DFT results

Crystal; Symmetry; Case; Theory; Remark; me* [m_e]
rhombohedral zirconium(IV) selenide (ZrSe2); R-3m; 2D form, thickness of 2 layers; vdW-DF-cx; doubtful; 0.37
rhombohedral Hg1 O2 Zn1; R-3m; -; PBEsol; -; 0.33
ZrSn2S6; P-31m; sheet, 2 layers; HISS+SOC; -; 0.40
monoclinic Br6 Mn1 V2; C2/m; -; HSE06; "not the ground state; doubtful"; 1.13
Li4La3SbO8; I4mm; -; PBEsol; -; 0.65
monoclinic Hg1 I2 Pb2 S2; C2/m; -; r2SCAN; -; 0.39
monoclinic Hf2 S10 Sn1 Ti2; C2/m; -; r2SCAN+D3(BJ); doubtful; 0.75
tetragonal digallium pentatelluride (Ga2Te5); I4/m; -; r2SCAN+D3(BJ); -; 0.19
orthorhombic Mg2 N4 Si1 Ti1; Pmn2_1; -; revTPSS; -; 1.40
BiRhBr6; C2; sheet, 2 layers; r2SCAN+D3(BJ); -; 3.14
monoclinic Al1 In1 P1 Sb1; Cc; -; TASK; doubtful; 0.22
MgGePAs; I212121; -; PBEsol; doubtful; 0.15
orthorhombic Pb5 S2 Se1 Te2; Imm2; -; revTPSS; doubtful; 0.15
monoclinic Al2 Ga2 In2 Se1 Te5; Cm; -; rev-vdW-DF2; -; 0.16
ZnInGaSe2Te2; C2; -; PBEsol; doubtful: the result may have an error that comes from the set-up or the analysis; 0.15
Sr2HfPbO6; P21/c; -; vdW-DF-C09; -; 0.49
monoclinic strontium metavanadate (SrV2O6); C2/m; -; AK13; doubtful; 2.12
orthorhombic rubidium trichlorostannate (RbSnCl3); Amm2; -; rev-vdW-DF2; -; 0.40
rhombohedral Ca6 Ge1 N6 Si1; R3; -; vdW-DF3-opt2; -; 1.17
monoclinic Cl1 Cu1 Se1 Te1; P2_1/c; 2D form, thickness of 3 layers; r2SCAN+D3(BJ); -; 1.48
Li2GeSO2; Cc; -; r2SCAN; -; 0.43
Ca2LaInSe3S; Pm; -; MS1; doubtful: the gap is so narrow that the bands may be inverted; 0.58
rhombohedral Cd1 Se4 Te1 Zn4; R3m; -; r2SCAN; doubtful: the gap is so narrow that the bands may be inverted; 0.09
rhombohedral Hf3 S3 Se2 Te1; R3; -; rVV10; -; 0.56
monoclinic Br4 Hg1 Pb2; C2/m; -; r2SCAN; -; 0.27
rhombohedral Ba6 Mo1 O12 W1; R-3; -; r2SCAN+rVV10; doubtful; 1.59
Be4SeO7; R3; -; AK13; doubtful; 3.07
tetragonal Cs2 Hg1 Sn1 Te4; I-42m; -; SG4; -; 0.36
monoclinic Ca1 Rb2 Se4 Zn2; C2/m; -; HISS; -; 0.24
trigonal manganese(II) fluorosulfate (MnS2O6F2); P-3; -; LDA+U+SOC; -; 0.61
tetragonal Cs3 O4 Tc1; I-42m; -; vdW-DF2; -; 1.04
ZrSnGeSiO8; Pm; -; PBEsol; -; 0.39